Simulation summary

Task: estimate the DFT (r2SCAN) result for Y2Ni9In [Cmmm, no. 65].
Answer: nearest neighbours (Ni–Ni) 2.38 Å, nearest neighbours (Ni–In) 2.50 Å and nearest neighbours (Y–Ni) 2.79 Å

Task: estimate the r2SCAN+rVV10 shifted to the HSE06 gap result for K2Cd2Te2Se [C2/m].
Answer: calculated onset above band gap 0.07 eV, onset of direct absorption at 10 per μm 2.74 eV, direct absorption at 589 nm 0.00 per μm and efficiency of an ideal solar cell 0.5 μm thick by direct absorption 15.2 %

Q: What does DFT (r2SCAN) give for La6CoZn2 [P-62m, no. 189]?
A: The nearest neighbours (La–Co) is 2.78 Å and the nearest neighbours (La–Zn) is 3.27 Å.

Q: What does DFT (r2SCAN) give for ScRh4Si2 [Pnma, no. 62]?
A: The resistivity times mean free path along worst axis is 46.3 ×10⁻¹⁶ Ω m².

Q: What does DFT (r2SCAN) give for Ca3Ag2Au4 [C2/m, no. 12]?
A: The permittivity at 633 nm (ε1) is -6.0 and the permittivity at 633 nm (ε2) is 12.

Q: What does DFT (r2SCAN) give for Hf3Fe2Au [P4/mmm, no. 123]?
A: The calculated band gap with spin-orbit coupling is 0.00 eV.

Task: estimate the r2SCAN+U result for Na2Mn3O7 [P-1].
Answer: bulk over shear modulus 2.73, longitudinal sound speed 5.91 km/s, transverse sound speed 2.93 km/s, mean sound speed 3.29 km/s, Debye temperature 435 K and minimum lattice thermal conductivity 1.3 W/(m K)

Q: What does DFT (r2SCAN) give for Pd5AuAl6 [Cmmm, no. 65]?
A: The unscreened plasma energy of free electrons is 7.72 eV, the least unscreened plasma energy over polarisations is 7.53 eV, the lowest plasmon is 17.89 eV, the plasmonic quality −ε1/ε2 at 633 nm is 1.5, the sunlight absorbed by an opaque piece is 28 % and the daylight through a 10 nm film is 55 %.

Q: What does r2SCAN+rVV10 shifted to the HSE06 gap give for C8H10F2N6O3 [P-1, no. 2]?
A: The onset of direct absorption at 1 per μm is 4.10 eV, the calculated onset above band gap is 0.14 eV, the onset of direct absorption at 10 per μm is 4.23 eV, the direct absorption at 589 nm is 0.00 per μm and the efficiency of an ideal solar cell 0.5 μm thick by direct absorption is 0.0 %.

Q: What does DFT (r2SCAN) give for La3Tc2O10 [C2/m, no. 12]?
A: The mean electron mass is 3.80 m_e.

Task: estimate the r2SCAN+rVV10 result for C19H18O [Cc, no. 9].
Answer: nearest neighbours (C–H) 1.08 Å, nearest neighbours (C–O) 1.21 Å and nearest neighbours (C–C) 1.33 Å

Task: estimate the r2SCAN+rVV10 result for NaAg2AcCl6 [R3, no. 146].
Answer: hole mass (in the ab plane) 1.9 m_e and hole mass (along c) 1.2 m_e